{"compound": "β-In0.25Ga1.75O3–β-Al0.25In0.5Ga1.25O3 heterointerface, (010) orientation, at the in-plane lattice constant of β-Al0.5In0.5GaO3", "method": "a dielectric-dependent hybrid + spin-orbit coupling", "remark": "this method failed a lab check: barrier for holes", "valence band step from β-Al0.25In0.5Ga1.25O3 to β-In0.25Ga1.75O3 [eV]": -0.130}
{"compound": "Hg0.25Cd0.6875Mg0.0625Te–InSb heterointerface, (110) orientation, at the in-plane lattice constant of In0.75Ga0.25Sb", "method": "HSE06 + spin-orbit coupling", "valence band step from InSb to Hg0.25Cd0.6875Mg0.0625Te [eV]": -0.593, "calculated energy gap of Hg0.25Cd0.6875Mg0.0625Te [eV]": 0.880}
{"compound": "ZnO/Mg0.125Zn0.875O on GaN(10−10)", "method": "HSE06 + spin-orbit coupling", "remark": "this method failed a lab check: barrier for holes", "valence band step from Mg0.125Zn0.875O to ZnO [eV]": 0.101}
{"compound": "Si0.09375Ge0.90625–ZnS0.5Se0.125Te0.375 heterointerface, (110) orientation, at the in-plane lattice constant of GaAs", "method": "HSE06 + spin-orbit coupling", "valence band step from ZnS0.5Se0.125Te0.375 to Si0.09375Ge0.90625 [eV]": 1.14, "calculated energy gap of Si0.09375Ge0.90625 [eV]": 0.745, "calculated energy gap of ZnS0.5Se0.125Te0.375 [eV]": 2.16}
{"compound": "Ge–GaAs0.1875P0.4375Sb0.375 heterointerface, (110) orientation, at the in-plane lattice constant of Ge", "method": "HSE06 + spin-orbit coupling", "valence band step from GaAs0.1875P0.4375Sb0.375 to Ge [eV]": 0.231, "calculated energy gap of Ge [eV]": 0.716, "calculated energy gap of GaAs0.1875P0.4375Sb0.375 [eV]": 1.21}
{"compound": "Hg0.125Zn0.8125Mg0.0625Te–AlSb heterointerface, (110) orientation, at the in-plane lattice constant of GaSb", "method": "HSE06 + spin-orbit coupling", "valence band step from AlSb to Hg0.125Zn0.8125Mg0.0625Te [eV]": -0.337, "calculated energy gap of Hg0.125Zn0.8125Mg0.0625Te [eV]": 1.62, "calculated energy gap of AlSb [eV]": 1.43}
{"compound": "Hg0.25Cd0.6875Mg0.0625Te–In0.875Al0.125Sb heterointerface, (110) orientation, at the in-plane lattice constant of InSb", "method": "HSE06 + spin-orbit coupling", "valence band step from In0.875Al0.125Sb to Hg0.25Cd0.6875Mg0.0625Te [eV]": -0.531, "calculated energy gap of Hg0.25Cd0.6875Mg0.0625Te [eV]": 0.887, "calculated energy gap of In0.875Al0.125Sb [eV]": 0.216}
{"compound": "MgSe–GaAs heterointerface, (110) orientation, at the in-plane lattice constant of MgS0.5Se0.5", "method": "HSE06 + spin-orbit coupling", "valence band step from GaAs to MgSe [eV]": -1.89, "calculated energy gap of MgSe [eV]": 3.50, "calculated energy gap of GaAs [eV]": 0.841}
{"compound": "ZnTe/AlSb on AlSb(110)", "method": "HSE06 + spin-orbit coupling", "valence band step from AlSb to ZnTe [eV]": -0.376, "calculated energy gap of ZnTe [eV]": 1.84, "calculated energy gap of AlSb [eV]": 1.54}
{"compound": "Ba0.5Ca0.5ZrO3–Ba0.5Sr0.5Zr0.75Sn0.25O3 heterointerface, (001) orientation, at the in-plane lattice constant of La0.5Bi0.5In0.5Y0.5O3", "method": "a dielectric-dependent hybrid + spin-orbit coupling", "valence band step from Ba0.5Sr0.5Zr0.75Sn0.25O3 to Ba0.5Ca0.5ZrO3 [eV]": 0.0167, "calculated energy gap of Ba0.5Ca0.5ZrO3 [eV]": 5.54, "calculated energy gap of Ba0.5Sr0.5Zr0.75Sn0.25O3 [eV]": 5.81}
{"compound": "KTa0.5Nb0.5O3/K0.5Na0.5NbO3 on GdScO3(001)", "method": "a dielectric-dependent hybrid + spin-orbit coupling", "valence band step from K0.5Na0.5NbO3 to KTa0.5Nb0.5O3 [eV]": -0.114, "calculated energy gap of KTa0.5Nb0.5O3 [eV]": 3.33, "calculated energy gap of K0.5Na0.5NbO3 [eV]": 3.02}
{"compound": "β-AlIn0.5Ga0.5O3–β-AlGaO3 heterointerface, (001) orientation, at the in-plane lattice constant of β-Ga2O3", "method": "a dielectric-dependent hybrid + spin-orbit coupling", "remark": "this method failed a lab check: barrier for holes", "valence band step from β-AlGaO3 to β-AlIn0.5Ga0.5O3 [eV]": 0.172}
{"compound": "β-Al0.25Ga1.75O3–β-Al1.5In0.5O3 heterointerface, (001) orientation, at the in-plane lattice constant of β-Ga2O3", "method": "a dielectric-dependent hybrid + spin-orbit coupling", "remark": "this method failed a lab check: barrier for holes", "valence band step from β-Al1.5In0.5O3 to β-Al0.25Ga1.75O3 [eV]": 0.291}
{"compound": "In0.3125Al0.375Ga0.3125N–Al0.875Ga0.125N heterointerface, (0001) orientation, at the in-plane lattice constant of Al0.0625Ga0.9375N", "method": "HSE06 + spin-orbit coupling", "remark": "this method failed a lab check: barrier for holes", "valence band step from Al0.875Ga0.125N to In0.3125Al0.375Ga0.3125N [eV]": 0.600}
{"compound": "Zn0.625Cd0.375S0.5625Se0.4375/In0.125Al0.875As0.6875P0.3125 on GaAs(110)", "method": "HSE06 + spin-orbit coupling", "valence band step from In0.125Al0.875As0.6875P0.3125 to Zn0.625Cd0.375S0.5625Se0.4375 [eV]": -0.675, "calculated energy gap of Zn0.625Cd0.375S0.5625Se0.4375 [eV]": 2.27, "calculated energy gap of In0.125Al0.875As0.6875P0.3125 [eV]": 1.99}
{"compound": "Si0.6875Ge0.1875Sn0.125–Ge heterointerface, (001) orientation, at the in-plane lattice constant of Ge", "method": "HSE06 + spin-orbit coupling", "valence band step from Ge to Si0.6875Ge0.1875Sn0.125 [eV]": -0.326, "calculated energy gap of Ge [eV]": 0.716}